* Ta3NaRb2O9 (space group P-3m1), in the K2NaTa3O9 lattice: r2SCAN average nearest-neighbor distance 2.149 Å, avg. NN distance at the Rb site (12 neighbors) 2.819 Å
* Pd2VLi (space group P4/mmm): PBEsol second-order elastic constant C13 71.71 GPa, second-order elastic constant C33 86.57 GPa, second-order elastic constant C44 71.34 GPa, direction-averaged Drude plasma frequency 5.384 eV, basal-plane Drude plasma energy ħω_p 5.421 eV, ħω_p,c 5.310 eV
* Hf2Pb3O7 (space group I4/mmm), in the Ba3Hf2O7 lattice: revPBE0 calculated minimum vertical band gap 3.739 eV
* YSrSi4 (space group I-4m2): PET-OMat-S (machine-learned potential) wavenumber of the lowest-lying optical phonon at the Brillouin zone centre (negative if imaginary) 96.53 1/cm
* AlIn6As6Sb (space group R3m), in the In6AlP6Sb lattice: PBEsol average nearest-neighbor distance 2.537 Å, avg. NN distance at the As site (4 neighbors) 2.542 Å
* Sr4GeTeI2 (space group P2/m), +1.5% axial strain in the [100] direction: PET-OMAD-S (machine-learned potential) wavenumber of the lowest-lying optical phonon at the Brillouin zone centre (negative if imaginary) 31.47 1/cm
* ZnIn2GeN4 (space group Pm), in the In2ZnSnN4 lattice: r2SCAN wavenumber of the lowest-lying optical phonon at the Brillouin zone centre (negative if imaginary) 95.52 1/cm
* WPt (space group Pmma): r2SCAN formation energy per atom -0.23 eV per atom
* ordered In0.6Al0.4P (space group I-4m2), biaxially strained by +1% in the (001) plane: r2SCAN cell volume per atom 23.7 A^3/atom
* GeSSe (space group P3m1), in the HfSSe lattice: r²SCAN+D3(BJ) wavenumber of the lowest-lying optical phonon at the Brillouin zone centre (negative if imaginary) 17.08 1/cm
* Co3Pt6NiPd2 (space group P-1): PBEsol mass per unit volume 16.36 g/cm³, average nearest-neighbor distance 2.638 Å, a 5.360 Å, length of lattice vector b 5.386 Å, lattice parameter c 5.985 Å, mean Ni–neighbor distance (12 nearest neighbors) 2.663 Å
* Ge2BiSbSe5 (space group Cm), +0.5% uniaxial strain along [100]: SevenNet-0 (machine-learned potential) (remark: without LO-TO splitting) maximum zone-center phonon frequency (no LO-TO splitting) 176 1/cm
* GaB3N3As (space group P3m1): HSE12s cell volume per atom 9.0 A^3/atom
* CuAu2 (space group I4/mmm): TM N(E) within ~0.2 eV of EF 0.275 states/eV per atom, average Fermi velocity 10.43 10⁵ m/s
* SnGe3O6 (space group R3), at 1 GPa: rVV10 calculated Eg 2.84 eV
* Al3NiAg2 (space group P4/mmm): PBEsol wavenumber of the lowest-lying optical phonon at the Brillouin zone centre (negative if imaginary) 67.15 1/cm
* ZnSc3O (space group Pm-3m): MS2 N(E) within ~0.4 eV of EF 0.447 states/eV per atom
* CsHS (space group I4/m): r2SCAN cell volume per atom 26.3 A^3/atom
* Ga2CuPt (space group I-4m2): RPA@r²SCAN formation energy per atom -0.37 eV per atom
* CdHg3SSeTe2 (space group Cm): Stillinger-Weber (force field) (remark: without LO-TO splitting) maximum zone-center phonon frequency (no LO-TO splitting) 329 1/cm
* Hf3S2SeTe3 (space group R3): HISS calculated Eg 0.54 eV
* Zn2SrBaSi2 (space group P-3m1): PET-OMat-S (machine-learned potential) formation energy per atom -0.40 eV per atom
* H4PbNCl3 (space group R3), P = 4 GPa: MS0 cell volume per atom 17.4 A^3/atom
* IrTi (space group Pmma): LDA (remark: doubtful: it includes the strain energy of another functional's geometry) formation energy per atom -0.86 eV per atom